{"formula": "isolated Rh atom on suspended single-layer h-BN containing a V_B, strained 4% biaxially in tension", "xc": "RPBE on r2SCAN+rVV10 geometries", "remark": "not checked against measurements; leaving the opening costs more", "barrier to pass through the sheet from where it lands [eV]": 1.68}
{"formula": "one Ni atom on free-standing pristine monolayer 1H-MoS2, at 2% biaxial tension", "xc": "rev-vdW-DF2 on r2SCAN+rVV10 geometries", "remark": "not checked against measurements", "barrier to pass through the sheet from where it lands [eV]": 2.75}
{"formula": "one Mn atom on a free-standing 1H-WSe2 monolayer with an Se tetravacancy, two adjacent sites vacant in both the top and bottom faces", "xc": "r2SCAN+rVV10", "remark": "not checked against measurements; assumes that the spin changes freely; leaving the opening costs more", "barrier to pass through the sheet from where it lands [eV]": 1.31, "barrier to pass through the sheet from its deepest site [eV]": 1.37}
{"formula": "Fe single atom on pristine 1T-phase PtS2 monolayer, free-standing", "xc": "RPBE on r2SCAN+rVV10 geometries", "remark": "not checked against measurements; a trap on the path costs more to leave; assumes that the spin changes freely", "barrier to pass through the sheet from where it lands [eV]": 0.93}
{"formula": "single Pb atom on free-standing monolayer 1H-MoS2 with a V_MoS3 vacancy complex (one Mo and three neighbouring S, cut from the upper face)", "xc": "RPBE on r2SCAN+rVV10 geometries", "remark": "not checked against measurements; leaving the opening costs more", "barrier to pass through the sheet from where it lands (from above) [eV]": 1.63, "barrier to pass through the sheet from where it lands (from below) [eV]": 1.78}
{"formula": "one Mo atom on free-standing monolayer 1T-ZrS2 with one S vacancy in the upper face", "xc": "rev-vdW-DF2 on r2SCAN+rVV10 geometries", "remark": "not checked against measurements; the top is a crossing of two electronic states; assumes that the spin changes freely", "barrier to pass through the sheet from where it lands (from above) [eV]": 1.60, "barrier to pass through the sheet from where it lands (from below) [eV]": 2.27}
{"formula": "Sb single atom on pristine 1T-phase PtSe2 monolayer, free-standing", "xc": "RPBE on r2SCAN+rVV10 geometries", "remark": "not checked against measurements; a trap on the path costs more to leave", "barrier to pass through the sheet from where it lands [eV]": 1.88}
{"formula": "one Cu atom on free-standing monolayer h-BN with a 21.8° tilt boundary of pentagons and heptagons, with N-N bonds", "xc": "RPBE on r2SCAN+rVV10 geometries", "remark": "not checked against measurements", "barrier to pass through the sheet from where it lands (from above) [eV]": 1.66, "barrier to pass through the sheet from where it lands (from below) [eV]": 2.06}